Computed values

1. clean (100) surface of tungsten, one impact of a neutral 8 eV He atom, incident along the normal, on a line that passes 1.27 Å from W at the top and 1.01 Å from W 1.5 Å below the top, slab at 0 K: r2SCAN molecular dynamics (remark: not checked against measurements; one trajectory, not a mean) polar emission angle of reflected helium, measured from the target normal 40 degrees, change in flight direction of the He projectile on reflection 140 degrees